First-principles data

Compound; Case; Theory; Remark; K_VRH [GPa]; Hill average of the shear modulus, μH [GPa]
Pca2₁ ZrO2 with Ge on 6.25% and Ce on 6.25% of the cation sites; no applied stress, one SQS realization with cell contents Zr28Ge2Ce2O64; r2SCAN+rVV10; "not checked against measurements; uncertain, as one strain is very soft"; 184; 76
Pca2₁ HfO2 with La on 3.12% and P on 3.12% of the cation sites; no applied stress, one SQS realization with cell contents Hf30LaPO64; DFT-r2SCAN; not checked against measurements; 198; 100
polar orthorhombic (Pca21) ZrO2 with La on 9.38% of the cation sites and V on 9.38% of the cation sites; stress-free, one quasi-random Zr26La3V3O64 cell; DFT-r2SCAN; "not checked against measurements; the polar phase is strongly distorted; uncertain, as one strain is very soft"; 134; 52
Ge-alloyed polar Pca2₁ Hf0.75Zr0.25O2 with Ge on 6.25% of cation sites; no applied stress, one SQS realization with cell contents Hf23Zr7Ge2O64; DFT (LDA); "not checked against measurements; uncertain, as one strain is very soft"; 215; 106
polar orthorhombic (Pca21) ZrO2 with Sc on 6.25% of the cation sites and W on 3.12% of the cation sites; stress-free, one quasi-random Zr29Sc2WO64 cell; DFT (LDA); not checked against measurements; 217; 108
tetragonal (P42/nmc) phase of HfO2 with cation-site Y on 3.12% of cation sites and anion-site H on 1.56% of anion sites; no applied stress, one SQS realization with cell contents Hf31YO63H; r2SCAN+rVV10; not checked against measurements; 202; 61
Pca2₁ Hf0.5Zr0.5O2 with Sr on 6.25% and Ta on 12.5% of the cation sites; no applied stress, one SQS realization with cell contents Hf13Zr13Ta4Sr2O64; DFT (LDA); not checked against measurements; 222; 101
Sc- and H-doped o-ZrO2 (Pca2₁), Sc on 3.12% of cation sites and H on 1.56% of anion sites; no applied stress, one SQS realization with cell contents Zr31ScO63H; r2SCAN+rVV10; not checked against measurements; 210; 108
Pca2₁ HfO2 with Mg on 3.12% and Mo on 3.12% of the cation sites; no applied stress, one SQS realization with cell contents Hf30MgMoO64; DFT-HSE06; not checked against measurements; 189; 109
Pca2₁ Hf0.5Zr0.5O2 with Sc on 12.5% and Mo on 6.25% of the cation sites; no applied stress, one SQS realization with cell contents Hf13Zr13Sc4Mo2O64; DFT-r2SCAN; not checked against measurements; 173; 96
monoclinic (P21/c) Hf0.5Zr0.5O2 with Pr on 6.25% of the cation sites and compensating vacancies on 1.56% of the O sites; stress-free, one quasi-random Hf15Zr15Pr2O63 cell; r2SCAN+rVV10; not checked against measurements; 171; 90
Pca2₁ Hf0.5Zr0.5O2 with Sc on 9.38% and P on 9.38% of the cation sites; no applied stress, one SQS realization with cell contents Hf13Zr13Sc3P3O64; DFT (LDA); not checked against measurements; 191; 79
Pca2₁ ZrO2 with Ca on 3.12% and W on 3.12% of the cation sites; no applied stress, one SQS realization with cell contents Zr30CaWO64; DFT-PBEsol; not checked against measurements; 196; 99
polar Pca2₁ phase of Hf0.25Zr0.75O2 with 3.12 cat.% Ba and compensating vacancies on 1.56% of O sites; no applied stress, one SQS realization with cell contents Zr24Hf7BaO63; DFT-PBEsol; not checked against measurements; 194; 98
Ta- and N-doped o-Hf0.5Zr0.5O2 (Pca2₁), Ta on 12.5% of cation sites and N on 6.25% of anion sites; no applied stress, one SQS realization with cell contents Hf14Zr14Ta4O60N4; DFT-r2SCAN; not checked against measurements; 216; 113
Pca2₁ Hf0.5Zr0.5O2 with Mg on 6.25% and Ta on 12.5% of the cation sites; no applied stress, one SQS realization with cell contents Hf13Zr13Ta4Mg2O64; r2SCAN+rVV10; not checked against measurements; 204; 109
polar orthorhombic (Pca21) Hf0.5Zr0.5O2 with Ba on 3.12% of the cation sites and W on 3.12% of the cation sites; stress-free, one quasi-random Hf15Zr15BaWO64 cell; DFT-r2SCAN; not checked against measurements; 170; 97
P42/nmc tetragonal HfO2 containing 3.12% strontium and 6.25% niobium on the metal sites; no applied stress, one SQS realization with cell contents Hf29Nb2SrO64; r2SCAN+rVV10; "not checked against measurements; the tetragonal cell is distorted, and is tetragonal only on average"; 233; 78
Pca2₁ HfO2 with Sr on 6.25% and Ta on 12.5% of the cation sites; no applied stress, one SQS realization with cell contents Hf26Ta4Sr2O64; DFT-PBEsol; not checked against measurements; 203; 99
Pca2₁ ZrO2 with Ca on 6.25% and Mo on 6.25% of the cation sites; no applied stress, one SQS realization with cell contents Zr28Ca2Mo2O64; DFT (LDA); "not checked against measurements; uncertain, as one strain is very soft"; 206; 100
polar Pca2₁ phase of Hf0.5Zr0.5O2 with 18.8 cat.% Ho and compensating vacancies on 4.69% of O sites; no applied stress, one SQS realization with cell contents Hf13Zr13Ho6O61; DFT-r2SCAN; "not checked against measurements; the polar phase is strongly distorted; a more distorted form of the stress-free polar phase is lower"; 190; 78
polar orthorhombic (Pca21) ZrO2 with N on 3.12% of the anion sites and Cl on 3.12% of the anion sites; Zr32O60N2Cl2 supercell, zero stress; DFT-HSE06; not checked against measurements; 193; 102
polar orthorhombic (Pca21) ZrO2 with Sc on 6.25% of the cation sites and H on 3.12% of the anion sites; stress-free, one quasi-random Zr30Sc2O62H2 cell; r2SCAN+rVV10; not checked against measurements; 208; 106
Pca2₁ Hf0.5Zr0.5O2 with Zn on 6.25% and W on 6.25% of the cation sites; no applied stress, one SQS realization with cell contents Hf14Zr14Zn2W2O64; DFT-r2SCAN; not checked against measurements; 186; 98